A sheet of ZrSSe was studied in GFN1-xTB (tight binding), where its mean 2D Young's modulus equals 45.15 N/m.
Within SevenNet-0 (machine-learned potential), a nanosheet of boron nitride (BN) is found to have a mean 2D Young's modulus of 198.2 N/m.
Within MACE-MPA-0 (machine-learned potential), a nanosheet of niobium dioxide (NbO2) is found to have a mean 2D Young's modulus of 180.2 N/m.
Within PBE+D3(BJ), a nanosheet of tin diselenide (SnSe2) is found to have a mean 2D Young's modulus of 59.67 N/m.
A nanosheet of Hf4N4Cl3Br was studied in r²SCAN+rVV10, where its mean 2D Young's modulus equals 156.6 N/m.
Within DFT (PBEsol), a nanosheet of hafnium disulfide (HfS2) is found to have a mean 2D Young's modulus of 81.74 N/m.
Within rev-vdW-DF2, a nanosheet of tin disulfide (SnS2) is found to have a mean 2D Young's modulus of 66.07 N/m.
Within DFT (PBEsol), a sheet of ZnGa2S4 is found to have a mean 2D Young's modulus of 117.4 N/m.
Within PBE+D3, a sheet of InGaTe2 is found to have a mean 2D Young's modulus of 47.25 N/m.
A nanosheet of indium monosulfide (InS) was studied in DFT-LDA, where its mean 2D Young's modulus equals 28.96 N/m.
Within DFT-LDA, a nanosheet of Sn2GeS6 is found to have a mean 2D Young's modulus of 83.43 N/m.
Within CHGNet 0.3.0 (machine-learned potential), a nanosheet of titanium ditelluride (TiTe2) is found to have a mean 2D Young's modulus of 15.08 N/m.